Crystal; Case; Functional; Remark; Activation barrier (from the adsorbed state) [eV]; Transition-state energy (relative to the separated reactants) [eV]; Reverse barrier (from the adsorbed products) [eV]; Overall barrier (largest rise from any state to a later one, desorption included) [eV]
α-cristobalite SiO2(101) with 4.9 single silanols per nm²; "reaction O-H* + Ni(dmap)2 → O-Ni(dmap)* + Hdmap (first ligand exchange; dmap = 1-dimethylamino-2-propoxo), 1.63 nm² cell"; RPBE//r2SCAN+rVV10; "r2SCAN+rVV10 missed its lab check on barriers; a lower path may exist; a spin crossing wasn't calculated"; 0.81; 0.58; 0.06; 0.81